{"compound": "Ti2AlN", "space_group": "#194", "system": "interstitial iron", "method": "PBEsol on r2SCAN geometries", "remark": "not checked against measurements", "Fe defect formation energy (reference: elemental bulk Fe) [eV]": 1.91}